First-principles data

When the NiFe₂Mn(112̄0) surface (P6̄m2) (7.3 Å thin film) is calculated with PBEsol+DMFT, the maximum long-time d-shell magnetic moment in the paramagnetic phase is 2.986 μ_B and the instantaneous d-shell moment (maximum over sites) is 3.324 μ_B.
When the (101) surface of Ca3Ag2Zn (P4/mmm) (13.8 Å film) is calculated with r²SCAN, the workfunction is 3.10 eV.
We ran r²SCAN+D3(BJ) on PdPt₅S₁₂ (C2/m) and found that its cell volume per atom is 19.1 A^3/atom.
We ran HSE06 on a neutral H interstitial defect in GaZnCu₆ (P6̄m2) (24-atom supercell, referenced to the pure elements) (remark: doubtful: it includes the strain energy of another functional's geometry) and found that its ΔE_f is 0.95 eV.
When chalcopyrite CdSiSb₂ is calculated with mBEEF, the direction-averaged hole mass m_h (harmonic mean) is 0.092 mₑ.
We ran r²SCAN on a substitutional Al impurity at the Ni site (14-fold site) in Ni₂Ge (P6₃/mmc) (x_Al = 8.33%) and found that its cell length a is 4.019 angstrom, its lattice parameter c is 5.030 angstrom, its mean dopant–neighbour distance over the 14 closest atoms is 2.630 angstrom and its ΔV_atom/V_atom is 1.948 %.
We ran HSE06 on the Mo₄W₄Ta(100) surface (I4/mmm) (18.9 Å thin film) and found that its density of states within about 0.2 eV of the Fermi energy is 0.500 states/eV per atom.
We ran HSE06 on Pt₅MoV₄ (P4/mmm) and found that its density of states within about 0.2 eV of the Fermi energy is 0.466 states/eV per atom.
When a substitutional Ga impurity at the Sn site in SnCuPd₂ (P4/mmm) (1 out of 8) is calculated with SOGGA, the density of states within about 0.4 eV of the Fermi energy is 0.449 states/eV per atom.
When Al₁₂MoW₂Ti (Pmm2) is calculated with HSE06, the density of states within about 0.4 eV of the Fermi energy is 0.287 states/eV per atom.
When Al₂CuNb (P4/mmm) is calculated with PBEsol, the density of states within about 0.4 eV of the Fermi energy is 0.291 states/eV per atom.
We ran HSE06 on a substitutional Sb impurity at the Bi site in Bi₂In₂Ba₂P (C2/m) (1 out of 8) and found that its density of states within about 0.4 eV of the Fermi energy is 0.259 states/eV per atom.
When the RuZr₅(100) surface (C2/m) (20.5 Å thin film) is calculated with optB88-vdW, the workfunction is 2.97 eV.
We ran r²SCAN+SOC on a substitutional Mg impurity at the Al site (11-fold site) in Al₃Cu₂ (P3̄m1) (1 out of 18) (remark: doubtful: it includes the strain energy of another functional's geometry) and found that its substitution energy is 0.03 eV.
We ran PBEsol on Ga₃Mn₂ (P4/m) and found that its density of states within about 0.2 eV of the Fermi energy is 0.516 states/eV per atom, its degree of spin polarisation around E_F is -13.39 %, its Voigt–Reuss–Hill shear modulus is 62.28 GPa, its VRH Young's modulus is 161.0 GPa, its stiffness matrix element C11 is 208.1 GPa and its stiffness matrix element C12 is 101.0 GPa.
When the RuTaPb₂O₆(112̄0) surface (R3̄) (5.6 Å thin film) is calculated with r²SCAN, the conduction band minimum below the vacuum level is 3.63 eV.
When a substitutional Zr impurity at the Nb site (site 3 of 3) in PtRu₆Nb₅ (C2/m) (1 out of 10) is calculated with vdW-DF2, the substitution energy is -0.75 eV.
When Rh₃Ti₂Mg (P4/mmm) is calculated with OFR2, the density of states within about 0.4 eV of the Fermi energy is 0.776 states/eV per atom.
We ran r²SCAN on Mo substituting for Zr in Zr2MnIr2NiAl2 (P-4m2) (1 in 8) and found that its cell length a is 4.364 angstrom, its lattice parameter c is 6.234 angstrom, its mean dopant–neighbour distance over the 8 closest atoms is 2.576 angstrom and its ΔV_atom/V_atom is -0.988 %.
We ran HISS on the Ni₅Ru(010) surface (Pmmn) (7.5 Å thin film) (remark: doubtful) and found that its workfunction is 4.14 eV.
When Ca₃Sr₃As₄P₂ (P6̄2m) is calculated with BEEF-vdW (remark: doubtful: it includes the strain energy of another functional's geometry), the E_f is -1.09 eV per atom.
When a neutral H-site vacancy in Y₂SSeH₂ (P3̄m1) (simulation box of 54 atoms) is calculated with DD-PBE0, the theoretical largest E_g near the Fermi energy is 1.610 eV, the theoretical electronic gap between occupied and empty levels is 1.024 eV, the net spin magnetization integrated over the cell is 1 μ_B and the maximum local spin moment is 0.070 μ_B.
When a neutral Ti-site vacancy in AuPdTi₆ (Pm3̄) (simulation box of 32 atoms) is calculated with r²SCAN, the density of states within about 0.4 eV of the Fermi energy is 1.176 states/eV per atom.
When marcasite-type NiAs₂ is calculated with LDA, the density of states within about 0.2 eV of the Fermi energy is 0.412 states/eV per atom.
When the Sn₂NiPd(101̄0) surface (P3̄m1) (6.9 Å thin film) is calculated with HSE06 (remark: doubtful), the density of states within about 0.2 eV of the Fermi energy is 0.351 states/eV per atom.
When Zr₂Hf₂SiC₂ (Cmcm) is calculated with AM05 (remark: doubtful: it includes the strain energy of another functional's geometry), the alloy formation enthalpy from the Cmcm parent compounds Zr₄SiC₂ and Hf₄SiC₂ is 19.61 meV atom⁻¹.
We ran PBEsol on a substitutional As impurity at the Ti site in δ′-Ti₂N (1 out of 20) and found that its density of states within about 0.4 eV of the Fermi energy is 0.546 states/eV per atom.
We ran HSE06 on the (10-11) surface of HfV6Sn6 (P6/mmm) (8.3 Å film) and found that its workfunction is 4.41 eV.
When a neutral Mn-site vacancy (next to 12 Ni) in Ni₅CoMn₂ (P4/mmm) (32-atom supercell, referenced to the pure elements) is calculated with SevenNet-0 (machine-learned potential), the ΔE_f is 1.64 eV.
When the Sn₂Pb₃S₂Te₃(010) surface (Cm) (8.7 Å thin film) is calculated with rev-vdW-DF2, the theoretical E_g (direct) is 0.854 eV.
When a neutral Sc-site vacancy in Bi₂Sc₂Sr₂S (I4/mmm) (simulation box of 35 atoms) is calculated with HSE06, the density of states within about 0.4 eV of the Fermi energy is 0.649 states/eV per atom.
We ran r²SCAN+SOC on In₅CoDy (P4/mmm) and found that its density of states within about 0.4 eV of the Fermi energy is 0.600 states/eV per atom, its maximum local spin moment is 4.517 μ_B and its magnitude of the largest atomic orbital magnetic moment is 1.237 μ_B.